{"formula": "hexagonal diamond silicon(0001)", "case": "hydrogen-terminated film, 9.5 Å thick", "xc": "WC", "valence band maximum below the vacuum level [eV]": 4.59}